Computed values

DFT (LDA) gives InGa4AlN6 [Cm] a computed direct band gap of 1.834 eV.